| crystal | symmetry | theory | remark | energy relative to the composition-weighted average of MgBi<sub>2</sub>O<sub>6</sub> and MgSb<sub>2</sub>O<sub>6</sub> in their P42/mnm forms [meV/atom] |
|---|---|---|---|---|
| orthorhombic Bi3 Mg2 O12 Sb1 | Cmm2 | LDA | doubtful: it includes the strain energy of another functional's geometry | 3.347 |
| orthorhombic Bi1 Mg2 O12 Sb3 | Cmm2 | LDA | doubtful: it includes the strain energy of another functional's geometry | 3.698 |